Computed values

r²SCAN+rVV10 predicts that a (1 0 1) slab of BaSm₂Te₄ (Pnma, orthorhombic) has a specific surface energy of 0.66 J m-2.
r2SCAN gives As₂Sc₃Se (Immm, orthorhombic) a magnetic moment per atom of 0.00 Bohr magnetons per atom.